Calculated properties

When the reaction HfCpCl3 → Hf(C5H5)Cl2* + Cl* (HfCpCl3 = trichloro(cyclopentadienyl)hafnium) at a full inhibitor layer of acetic acid (bound by AcOH → C2H3O2* + ½ H2; 6.7 per nm²), less one molecule per cell, on clean (111) facet of Cu (in-plane cell area 1.48 nm²) is calculated with r2SCAN+rVV10 (remark: not checked against measurements; the inhibitors move aside, over an unknown barrier), the reaction energy with the products still adsorbed, referenced to the separated reactants is -0.90 eV. When the reaction O-[C5H10F3Si]* + Ru(EtCp)2 → O-Ru(EtCp)* + [C5H10F3Si]EtCp (Ru(EtCp)2 = bis(ethylcyclopentadienyl)ruthenium) at a full inhibitor layer of (dimethylamino)dimethyl(3,3,3-trifluoropropyl)silane (bound by SiMe2(C2H4CF3)(NMe2) + H* → SiC5H10F3* + C2H7N; 2.1 per nm²), less one molecule per cell, on amorphous SiO2 film surface with an areal OH density of 4.1/nm² (in-plane cell area 1.45 nm²) is calculated with ωB97M-V//r2SCAN+rVV10 (remark: not checked against measurements; one patch of a glass that a learned potential made; the slab has a lower form), the reaction energy with the products still adsorbed, referenced to the separated reactants is 2.11 eV. We ran rev-vdW-DF2//r2SCAN+rVV10 on bis(ethylcyclopentadienyl)ruthenium adsorbed on a full inhibitor layer of (dimethylamino)trimethylsilane (bound by SiMe3(NMe2) → SiC3H9* + C2H6N*; 1.2 per nm²) on tungsten (110) surface with an ordered (2×1) oxygen adlayer in three-fold hollows at half-monolayer coverage (in-plane cell area 1.70 nm²) (remark: not checked against measurements) and found that its adsorption energy for molecular (undissociated) adsorption, negative if favorable is -0.94 eV. We ran transition-state theory on optB88-vdW//r2SCAN+rVV10 on bis(cyclopentadienyl)dimethylhafnium adsorbed on a full inhibitor layer of aniline (bound by aniline → C6H6N* + ½ H2; 1.9 per nm²) on clean (0001) facet of Ru (1.57 nm² surface unit cell, gas-phase pressure of 10 Pa) (remark: not checked against measurements; with estimated vibrations) and found that its log₁₀ of the equilibrium fractional surface coverage of the undissociated molecule at 250 °C, reactions excluded is -5.8. We ran transition-state theory on rev-vdW-DF2//r2SCAN+rVV10 on the reaction O-[C3H9Si]* + InCp → O-In* + [C3H9Si]C5H5 (InCp = (cyclopentadienyl)indium) at a full inhibitor layer of (dimethylamino)trimethylsilane (bound by SiMe3(NMe2) + H* → SiC3H9* + C2H7N; 2.5 per nm²) on amorphous HfO2 with 6.7 OH per nm² (1.19 nm² cell, gas at 10 Pa) (remark: not checked against measurements; a higher saddle may lie on the way; from a constrained structure, not a true saddle; one patch of a glass that a learned potential made; with estimated vibrations) and found that its log10 of the first-order rate constant for reaction of the adsorbed species, in s⁻¹, at 250 °C is -13.3. When the reaction MoCl5 → MoCl4* + Cl* at a full inhibitor layer of 1,3-diisopropylimidazol-2-ylidene (bound by IiPr → C9H15N2* + ½ H2; 1.7 per nm²), less one molecule per cell, on pristine (100) surface of TiN (in-plane cell area 1.78 nm²) is calculated with r2SCAN+rVV10 (remark: its electronic state is in doubt), the transition-state Bader charge of the reacting Ti atom is 1.78 e, the transition-state Bader charge of the reacting Mo atom is 1.36 e and the transition-state Bader charge of the reacting Cl atom is -0.70 e. When the reaction [C8H18O3P]* + Mo(CO)6 → [C8H18O3P]Mo(CO)5* + CO at a full inhibitor layer of octylphosphonic acid (bound by OctPO3H2 + NH2* → PC8H18O3* + NH3; 4.3 per nm²), less one molecule per cell, on amorphous Si3N4 film surface with NH2 and NH site densities of 4.3 and 4.3 nm⁻², respectively (1.16 nm² surface unit cell, gas-phase pressure of 10 Pa) is calculated with transition-state theory on HSE06-D3(BJ)//r2SCAN+rVV10 (remark: not checked against measurements; its edge-sharing tetrahedra may be unusually reactive; one patch of a glass that a learned potential made; the reference layer relaxed to a lower form; the slab has a lower form; with estimated vibrations), the lg(r_net / s⁻¹) per site, competing pathways excluded, T = 150 °C is -18.9, the lg(r_net / s⁻¹) per site, competing pathways excluded, T = 250 °C is -15.4 and the lg(r_net / s⁻¹) per site, competing pathways excluded, T = 350 °C is -12.9. We ran transition-state theory on rev-vdW-DF2//r2SCAN+rVV10 on HfCl4 adsorbed on a full inhibitor layer of aniline (bound by aniline → C6H6N* + ½ H2; 2.4 per nm²), less one molecule per cell, on clean (110) facet of Ta (1.23 nm² surface unit cell, gas-phase pressure of 10 Pa) (remark: not checked against measurements; with estimated vibrations) and found that its log₁₀ of the equilibrium fractional surface coverage of the undissociated molecule at 250 °C, reactions excluded is 0.0. When tricarbonyl(cycloheptatriene)molybdenum adsorbed on amorphous WO3 slab with a surface OH density of 4.1 per nm², modeling the native oxide on tungsten (1.46 nm² surface unit cell, gas-phase pressure of 10 Pa) is calculated with transition-state theory on r2SCAN+rVV10 (remark: not checked against measurements; one patch of a glass that a learned potential made), the log₁₀ of the equilibrium fractional surface coverage of the undissociated molecule at 250 °C, reactions excluded is -6.0. We ran ωB97M-V//r2SCAN+rVV10 on the reaction RuH(chd)(CO)2* + H2 → RuH(chd)(CO)(H2)* + CO on Si(100)-(2×1), with one H on each dimer atom, carrying the product of Ru(chd)(CO)3 → Ru(chd)(CO)2* + CO (in-plane cell area 1.18 nm²) (remark: not checked against measurements; an unconfirmed saddle; other bonds change too; the saddle may be that of another motion) and found that its activation energy from the adsorbed state is 1.46 eV and its ΔE‡ relative to the separated reactants is 1.38 eV. We ran transition-state theory on optB88-vdW//r2SCAN+rVV10 on the reaction C2H5O* → C2H4 + OH* at a full inhibitor layer of ethanol (bound by EtOH + OH* → C2H5O* + H2O; 5.7 per nm²) on model of the native oxide film on cobalt, wurtzite CoO(0001) with bridging OH at a surface density of 5.7 nm⁻² (in-plane cell area 1.40 nm²) (remark: r2SCAN+rVV10 missed its lab check on layers' densities and losses; the initial surface has a lower form; the reference surface relaxed to a lower form; this method nearly closes the oxide's gap; with estimated vibrations) and found that its common logarithm of the forward-reaction rate coefficient in s⁻¹ at 250 °C is -5.1. When the reaction Ge-H* + MoCl5 → Ge-MoCl4* + HCl on hydrogen-passivated Si0.5Ge0.5(100)-(2×1) surface with a single H on every dimer atom (1.22 nm² surface unit cell, gas-phase pressure of 10 Pa) is calculated with transition-state theory on optB88-vdW//r2SCAN+rVV10 (remark: r2SCAN+rVV10 missed its lab check on sticking probabilities; one random arrangement of the alloy), the lg(r_net / s⁻¹) per site, competing pathways excluded, T = 150 °C is 3.7, the lg(r_net / s⁻¹) per site, competing pathways excluded, T = 250 °C is 3.0, the lg(r_net / s⁻¹) per site, competing pathways excluded, T = 350 °C is 2.5 and the lg(r_net / s⁻¹) per site, competing pathways excluded, T = 450 °C is 2.2.